Compound & Case & Theory & Remark & Result \\
\hline
bare monoclinic HfO2(-111) & surface O atom (bonded to 3 Hf, and to Hf of the adsorbate; 0.4 Å below the adsorbate-free surface's top heavy atom) beside intact adsorbed HfCp(NMe2)3, coverage 0.76 per nm² & PBEsol ΔSCF on r2SCAN+rVV10 geometries & its lab check passed, but had no case like this & O 1s core ionization energy (relative to the vacuum level of the surface with no adsorbate, calibrated using one experimental peak) 535.34 eV; ΔBE(O 1s) vs. the substrate peak -0.31 eV \\
SiO2(101) (α-cristobalite, OSiMe3: 2.4 nm⁻², OH: 2.4 nm⁻²) & O atom (bonded to O and Si of the surface; accepting an H bond from O) of adsorbed atomic O, surface coverage 0.61 nm⁻² & r2SCAN ΔSCF on r2SCAN+rVV10 geometries & its lab check passed, but had no case like this; one of several forms of this termination; at best metastable, as a reacted form is lower; a bond of the surface opens; less sure, as electrons probably drifted into a level that the hole pulls down & O 1s core ionization energy (relative to the vacuum level of the surface with no adsorbate, calibrated using one experimental peak) 538.30 eV; ΔBE(O 1s) vs. the substrate peak 1.04 eV; final-state term of ΔEB(O 1s) relative to the substrate peak -0.64 eV \\
amorphous Al2O3 bearing 7.2 OH groups per square nanometer & surface O atom (bonded to 3 Al; accepting an H bond from O; 2.9 Å below the adsorbate-free surface's top heavy atom) beside intact adsorbed SiH2I2, surface coverage 0.90 nm⁻² & PBEsol ΔSCF on r2SCAN+rVV10 geometries & its lab check passed, but had no case like this; one small patch, and a learned potential made the glass; the surface is metastable, as it has a lower form; partly dissociated, with a bond stretched by over 18%; a bond of the surface opens & O 1s core ionization energy (relative to the vacuum level of the surface with no adsorbate, calibrated using one experimental peak) 536.14 eV; ΔBE(O 1s) vs. the substrate peak 0.10 eV \\
hydroxylated m-ZrO2(-111) at a bridging OH coverage of 4.5 nm⁻² & surface O atom (bonded to 3 Zr, and to Zr of the adsorbate; 0.9 Å below the adsorbate-free surface's top heavy atom) beside the adsorbed product of the step O-Zr(C5H5)(NMe2)2* + H2O → O-Zr(C5H5)(NMe2)(OH)* + HNMe2 (earlier: ZrCp(NMe2)3 binds at O-H and loses NMe2 as HNMe2), surface coverage 0.75 nm⁻² & r2SCAN ΔSCF on r2SCAN+rVV10 geometries & its lab check passed, but had no case like this; the product may have lower forms & O 1s core ionization energy (relative to the vacuum level of the surface with no adsorbate, calibrated using one experimental peak) 534.60 eV; ΔBE(O 1s) vs. the substrate peak -0.07 eV; O 1s CLS in the initial-state approximation, relative to the substrate peak -0.03 eV; final-state term of ΔEB(O 1s) relative to the substrate peak -0.04 eV \\